{"formula": "alpha-quartz SiO₂", "sg": "P3₂21, no. 154", "case": "(S_O + v_Si) complex, charge +1, spin 1/2, about C1 symmetry, nucleus: O with 1 Si at 1.59 Å, 2.07 Å from the atom with the most spin", "xc": "HSE", "remark": "this charge is never the stable one", "isotropic ¹⁷O hyperfine coupling a [MHz]": -109, "axial ¹⁷O hyperfine coupling b (A∥ = a + 2b) [MHz]": -48.2, "net spin on the atom (in its Voronoi cell) [electrons]": 0.290, "net s spin on the atom (in its PAW sphere) [electrons]": 0.014, "net p spin on the atom (in its PAW sphere) [electrons]": 0.242}
{"formula": "amorphous InGaZnO4 with 6.9 OH per nm²", "case": "band of the symmetric C-H stretch of CH3 bonded to C (one mode per cell) at the reacting site after the step O-H* + ZnEt2 → O-ZnEt* + C2H6, 1.2 nm² cell", "xc": "GGA-PBEsol", "remark": "one small patch, and a learned potential made the glass; the product may have lower forms", "mean length of the stretching bonds [Å]": 1.106}
{"formula": "amorphous In-Ga oxide (In:Ga = 1:1)", "case": "In atom (bonded to 6 O; 3.16 Å from the defect) at interstitial H (charge +1; as a hydroxyl; nearest metals Ga at 2.5 Å, In at 2.7 Å, In at 2.7 Å, Ga at 2.8 Å and In at 3.1 Å)", "xc": "r²SCAN", "remark": "such values missed their lab check, which had only other elements; a learned potential made the glass", "quadrupole coupling C_Q of ¹¹⁵In [MHz]": -142, "field-gradient asymmetry η": 0.32}
{"formula": "4H-SiC(000-1) slab whose top-layer C atoms are each capped with a single F", "case": "etch step (*Si)3CF + HF(g) → (*Si)2CHF + *SiF (HF breaking the C-Si back bond), cell area 0.98 nm²", "xc": "rev-vdW-DF2//r2SCAN+rVV10", "remark": "r2SCAN+rVV10 missed its lab check on barriers; on the hexagonally stacked one of this polytype's two terraces; other bonds change too", "activation barrier (from the adsorbed state) [eV]": 2.93, "transition-state energy (relative to the separated reactants) [eV]": 2.85, "reverse barrier [eV]": 0.57, "overall barrier (largest rise from any state to a later one) [eV]": 2.93}
{"formula": "gaseous SiCl2(AsH3)", "case": "name: (arsine)dichlorosilicon", "xc": "binary-encounter-Bethe (BEB) theory on G0W0 levels//ωB97X-D3(BJ)", "remark": "not checked against measurements", "electron-impact ionization rate coefficient (Maxwellian electrons, kT = 2 eV) [m³/s]": 6.5e-16, "electron-impact ionization rate coefficient (Maxwellian electrons, kT = 3 eV) [m³/s]": 4.7e-15, "electron-impact ionization rate coefficient (Maxwellian electrons, kT = 5 eV) [m³/s]": 2.8e-14, "electron-impact ionization rate coefficient (Maxwellian electrons, kT = 10 eV) [m³/s]": 1.3e-13}
{"formula": "HfSiO4", "sg": "I41/amd", "case": "Ni migration by the interstitial mechanism, path: the lowest for long-range travel along one line, charge +2", "xc": "r²SCAN", "remark": "the supercell may bias an open shell's anisotropy; not checked against measurements", "lowest principal value of the saddle's elastic dipole less the ground state's orientation average (positive if it expands the crystal) [eV]": -1.3, "middle principal value of the saddle's elastic dipole less the ground state's orientation average (positive if it expands the crystal) [eV]": 3.4, "highest principal value of the saddle's elastic dipole less the ground state's orientation average (positive if it expands the crystal) [eV]": 6.5}
{"formula": "fluorinated monoclinic HfO₂(001) surface with 7.6 bridging F atoms per nm²", "case": "surface Hf atom (bonded to 4 O and 2 F, and to N of the adsorbate; 1.0 Å below the adsorbate-free surface's top heavy atom) beside intact adsorbed NH3, θ = 0.95 nm⁻²", "xc": "HSE06 ΔSCF on r2SCAN+rVV10 geometries", "remark": "its lab check passed, but had no case like this; one of several forms of this termination; the surface is metastable, as it has a lower form; less sure for a transition metal in a compound", "core-level Hf 4f7/2 binding-energy shift (relative to the substrate's own line) [eV]": 0.04}
{"formula": "interstitial B at the Σ3 (111)[1-10] symmetric tilt grain boundary in fluorite NiSi₂", "case": "1 solute atom per 0.88 nm²", "xc": "GGA-PBEsol", "remark": "not checked against measurements; on the faces it's nearly two separate defects", "Rice-Wang change in the work of separation per solute atom (negative if embrittling) (solute at its most stable site on either fracture surface) [eV]": 1.24}
{"formula": "Ir", "sg": "Fm-3m, no. 225", "case": "[1-10] step on the (110) surface, no reconstruction, monolayer-high, from the (5 5 -1) vicinal surface with 9.6 Å wide terraces", "xc": "RPBE on rescaled PBEsol geometries", "remark": "rough, as it depends on the slab's thickness; such dipoles came out smaller than the few measured ones", "step dipole moment per period (positive if it lowers the work function) [D]": -0.060}
{"formula": "aqueous conversion of [Cu(C4H4O4)(H2O)]⁻ (distorted T-shaped, singlet, ligand bound by 2 carboxyl O) to [Cu(C4H4O4)(H2O)2]⁻ (T-shaped, singlet, ligand bound by 1 carboxyl O)", "case": "balanced by liquid water; ligand, in any protonation state: succinate", "xc": "LC-ωPBE-D3(BJ)/SMD//B3LYP-D4 with no outer waters", "remark": "not checked against measurements", "standard Gibbs energy change at 25 °C [kJ/mol]": 20.4}
{"formula": "wurtzite GaN", "sg": "P6₃mc, no. 186", "case": "(Cd_Ga + Fe_Ga) complex, charge -1, spin 5/2, about Cs symmetry, nucleus: Ga with 4 N at 1.94 to 1.95 Å, 3.19 Å from the atom with the most spin, mean of 2 alike", "xc": "HSE", "remark": "the isotropic part lacks core polarization", "principal ⁶⁹Ga hyperfine value (smallest in size) [MHz]": 4.38, "principal ⁶⁹Ga hyperfine value (middle in size) [MHz]": 5.21, "principal ⁶⁹Ga hyperfine value (largest in size) [MHz]": 7.47}
{"formula": "ZrN", "sg": "Fm-3m, no. 225", "case": "Y diffusion by exchange with a vacancy, substitutional on the Zr site, paired with V_Zr", "xc": "PBEsol on r2SCAN geometries", "remark": "not checked against measurements; activation energies built on it missed their lab check", "migration barrier (in all three dimensions) [eV]": 4.55, "top of the highest hop in which the guest moves (above the lowest guest-vacancy pair) [eV]": 4.16}